Relaxed structures from a DFT study of these cases:
- solid Ti(C15H39N4Si3)(NHtBu) (C15H39N4Si3 has SMILES C[Si](C)(C)[N-]CCN(CC[N-][Si](C)(C)C)CC[N-][Si](C)(C)C); molecular crystal, hypothetical packing copied from the Zr analogue, an ordered model of a disordered crystal
- gaseous Ti(C15H39N4Si3)(NHtBu) (C15H39N4Si3 has SMILES C[Si](C)(C)[N-]CCN(CC[N-][Si](C)(C)C)CC[N-][Si](C)(C)C); hypothetical packing copied from the Zr analogue, an ordered model of a disordered crystal

They can include metastable forms, forms that only their symmetry keeps from distorting, and reference structures, such as a clean host or a free molecule. Many lattices were held, and may come from another functional.

The crystal (TiSi3C19H49N5), relaxed in rev-vdW-DF2 with the lattice free:
{"group": "Cc", "cell": {"a": 11.752, "b": 20.2, "c": 11.563, "beta": 90.09}, "sites": [["C", "4a", 0.0074, 0.3378, 0.6381], ["C", "4a", 0.0631, 0.1141, 0.2252], ["C", "4a", 0.1067, 0.3573, 0.0915], ["C", "4a", 0.1109, 0.362, 0.708], ["C", "4a", 0.1389, 0.0995, 0.7375], ["C", "4a", 0.1531, 0.4847, 0.4327], ["C", "4a", 0.1694, 0.1873, 0.4245], ["C", "4a", 0.1899, 0.3315, 0.1824], ["C", "4a", 0.2059, 0.031, 0.9567], ["C", "4a", 0.2144, 0.1865, 0.9377], ["C", "4a", 0.317, 0.4698, 0.2333], ["C", "4a", 0.3536, 0.3888, 0.4529], ["C", "4a", 0.3938, 0.2573, 0.7001], ["C", "4a", 0.4055, 0.0606, 0.7162], ["C", "4a", 0.4081, 0.1052, 0.6091], ["C", "4a", 0.4124, 0.1108, 0.1465], ["C", "4a", 0.4302, 0.374, 0.9503], ["C", "4a", 0.4525, 0.225, 0.5965], ["C", "4a", 0.4658, 0.2281, 0.1902], ["H", "4a", 0.0278, 0.2453, 0.0744], ["H", "4a", 0.0331, 0.234, 0.6863], ["H", "4a", 0.0513, 0.1011, 0.7719], ["H", "4a", 0.0885, 0.3687, 0.8], ["H", "4a", 0.0891, 0.4918, 0.8761], ["H", "4a", 0.0908, 0.0657, 0.26], ["H", "4a", 0.1081, 0.4623, 0.5063], ["H", "4a", 0.1141, 0.0299, 0.9773], ["H", "4a", 0.1152, 0.4115, 0.087], ["H", "4a", 0.1178, 0.3056, 0.5142], ["H", "4a", 0.1244, 0.3371, 0.0039], ["H", "4a", 0.1337, 0.1337, 0.1726], ["H", "4a", 0.1428, 0.4096, 0.6747], ["H", "4a", 0.1467, 0.0531, 0.6877], ["H", "4a", 0.1476, 0.181, 0.0037], ["H", "4a", 0.1479, 0.1411, 0.6766], ["H", "4a", 0.1593, 0.2044, 0.5144], ["H", "4a", 0.1807, 0.3256, 0.7037], ["H", "4a", 0.1842, 0.2234, 0.8742], ["H", "4a", 0.1866, 0.2766, 0.1846], ["H", "4a", 0.2096, 0.4759, 0.9655], ["H", "4a", 0.2185, 0.1407, 0.427], ["H", "4a", 0.2204, 0.2243, 0.3773], ["H", "4a", 0.2262, 0.015, 0.4091], ["H", "4a", 0.2535, 0.03, 0.0386], ["H", "4a", 0.2563, 0.4922, 0.1719], ["H", "4a", 0.2776, 0.3448, 0.1573], ["H", "4a", 0.2904, 0.2075, 0.9798], ["H", "4a", 0.3129, 0.2309, 0.7179], ["H", "4a", 0.3134, 0.3648, 0.5282], ["H", "4a", 0.3234, 0.1275, 0.5977], ["H", "4a", 0.334, 0.129, 0.1054], ["H", "4a", 0.3403, 0.0215, 0.7049], ["H", "4a", 0.3472, 0.3833, 0.9084], ["H", "4a", 0.366, 0.4895, 0.773], ["H", "4a", 0.3701, 0.3087, 0.6772], ["H", "4a", 0.3773, 0.4396, 0.183], ["H", "4a", 0.3915, 0.2465, 0.1419], ["H", "4a", 0.393, 0.0997, 0.2378], ["H", "4a", 0.3965, 0.2235, 0.5192], ["H", "4a", 0.4075, 0.3515, 0.4097], ["H", "4a", 0.4093, 0.4286, 0.4857], ["H", "4a", 0.4146, 0.3444, 0.0287], ["H", "4a", 0.4283, 0.077, 0.5292], ["H", "4a", 0.4378, 0.0647, 0.1029], ["H", "4a", 0.441, 0.2218, 0.2817], ["H", "4a", 0.4659, 0.4222, 0.9774], ["H", "4a", 0.4879, 0.0345, 0.7248], ["H", "4a", 0.4905, 0.3955, 0.6672], ["N", "4a", 0.0396, 0.3288, 0.516], ["N", "4a", 0.1575, 0.3591, 0.2949], ["N", "4a", 0.3834, 0.1024, 0.8179], ["N", "4a", 0.4699, 0.2547, 0.8008], ["N", "4a", 0.4909, 0.1584, 0.6298], ["Si", "4a", 0.0292, 0.1713, 0.3497], ["Si", "4a", 0.2415, 0.1048, 0.8633], ["Si", "4a", 0.2417, 0.4225, 0.3518], ["Ti", "4a", 0.006, 0.3353, 0.3521]]}

A free molecule (19 C, 49 H, 5 N, 3 Si and 1 Ti atoms), relaxed in rev-vdW-DF2:
77
pbc="F F F"
H 0.523 -1.583 -1.397
H -2.409 -1.26 -2.588
H -2.585 -3.009 -2.9
H -1.084 -2.167 -3.364
H 0.277 -3.836 -2.035
H -1.223 -4.682 -1.584
H -0.09 -4.139 -0.315
H -1.988 -2.784 0.831
H -3.063 -3.47 -0.422
H -3 -1.711 -0.168
H 0.15 0.173 3.205
H -1.338 1.014 3.663
H -1.059 2.935 -0.089
H -0.041 3.712 -1.307
H 3.038 1.25 -0.127
H 3.922 0.387 1.143
H -0.652 3.014 2.364
H 0.631 2.621 3.539
H 1.981 3.289 0.033
H 0.8 4.195 1.02
H 2.34 1.204 2.856
H 3.062 2.6 2.001
H -3.27 1.93 -0.848
H -2.534 0.338 -1.086
H -4.268 0.466 -0.698
H -2.845 3.371 1.529
H -3.107 2.644 3.137
H -4.429 2.691 1.956
H -3.783 -1.422 1.988
H -5.02 -0.152 2.179
H -3.728 -0.327 3.385
H 2.339 -0.333 -2.387
H 0.961 -0.919 -3.364
H 2.219 0.08 -4.114
H 2.796 2.881 -2.576
H 1.435 3.944 -3.012
H 2.18 2.909 -4.244
H -1.497 0.834 -3.767
H -0.505 1.659 -4.998
H -1.348 2.607 -3.749
H 0.859 -2.343 3.121
H 1.284 -3.885 2.339
H 0.095 -2.794 1.579
H 3.659 -1.183 3.297
H 4.822 -1.525 1.989
H 4.064 -2.861 2.876
H 2.272 -3.133 -0.996
H 3.345 -4.016 0.111
H 3.917 -2.532 -0.688
N -0.329 -1.464 -0.827
N -1.181 0.494 1.576
N 0.227 1.585 -1.122
N 1.952 -0.367 0.726
C -1.875 -2.222 -2.599
C -0.532 -3.876 -1.287
C -2.396 -2.627 -0.179
C -0.589 0.917 2.852
C -0.051 2.907 -0.546
C 2.915 0.731 0.845
C -1.272 -2.528 -1.213
C 0.109 2.264 2.627
C 0.997 3.222 0.523
C 2.395 1.721 1.884
C -3.273 0.889 -0.485
C -3.34 2.546 2.065
C -3.95 -0.384 2.307
C 1.633 -0.065 -3.191
C 1.879 2.951 -3.184
C -0.798 1.67 -3.935
C 1.036 -2.828 2.146
C 3.881 -1.858 2.454
C 3.04 -3.009 -0.22
N 1.037 2.122 1.497
Si -2.882 0.849 1.361
Si 0.698 1.525 -2.8
Si 2.439 -1.967 1.234
Ti 0.126 0.122 0.174

A free molecule (19 C, 49 H, 5 N, 3 Si and 1 Ti atoms), relaxed in rev-vdW-DF2:
77
pbc="F F F"
H 1.814 0.206 -1.194
H 1.254 3.338 -0.766
H 1.918 3.784 -2.366
H 2.811 2.66 -1.307
H 2.885 0.93 -3.147
H 2.009 2.046 -4.222
H 1.381 0.396 -3.949
H -0.867 1.38 -3.216
H -0.212 3.015 -3.514
H -0.914 2.606 -1.931
H -2.728 -1.574 -0.601
H -3.999 -0.495 -0.009
H -1.124 0.885 2.764
H 0.189 0.497 3.881
H 1.158 -2.699 1.485
H 0.677 -4.033 0.423
H -3.074 -0.607 2.292
H -3.404 -2.264 1.723
H 0.045 -1.892 3.317
H -1.557 -1.321 3.864
H -1.703 -3.424 0.667
H -1.001 -3.723 2.285
H -0.417 2.653 1.086
H -1.023 3.773 -0.159
H -1.675 3.847 1.487
H -3.346 1.726 2.738
H -4.674 1.162 1.689
H -4.352 2.896 1.859
H -4.153 3.494 -0.978
H -4.592 1.804 -1.309
H -3.169 2.517 -2.1
H 3.53 0.725 -0.047
H 4.509 -0.078 1.195
H 3.187 -0.971 0.407
H 2.757 -1.426 3.587
H 2.26 -0.063 4.62
H 3.906 -0.123 3.966
H 2.363 3.026 1.572
H 3.658 2.661 2.742
H 1.972 2.81 3.294
H -1.65 -2.149 -2.977
H -0.392 -2.146 -4.237
H -0.558 -0.753 -3.135
H -0.788 -4.763 -1.644
H 0.952 -5.143 -1.541
H 0.198 -4.85 -3.119
H 3.046 -3.015 -1.91
H 2.684 -1.416 -2.6
H 2.497 -2.874 -3.598
N 0.908 0.694 -1.275
N -2.007 0.337 0.005
N 0.67 0.263 1.797
N 0.347 -2.066 -0.377
C 1.804 2.962 -1.64
C 1.881 1.251 -3.469
C -0.315 2.217 -2.762
C -2.942 -0.79 0.15
C -0.273 0.195 2.921
C 0.399 -3.012 0.74
C 1.063 1.766 -2.272
C -2.77 -1.369 1.559
C -0.801 -1.235 3.056
C -0.974 -3.05 1.403
C -1.32 3.158 0.703
C -3.868 1.907 1.785
C -3.739 2.488 -1.16
C 3.485 0.018 0.795
C 2.85 -0.337 3.732
C 2.611 2.443 2.474
C -0.612 -1.848 -3.198
C 0.204 -4.527 -2.065
C 2.363 -2.468 -2.581
N -1.347 -1.675 1.763
Si -2.69 1.924 0.302
Si 2.34 0.603 2.173
Si 0.58 -2.674 -1.999
Ti -0.132 -0.206 0.072
